Calculated properties

triclinic HgAl2SeTe3 in P1; optPBE-vdW; hole mass (harmonic mean over directions) 0.291 m_e
tetragonal Na2BaSrSb2 in P-4m2; HISS; calculated band gap 2.03 eV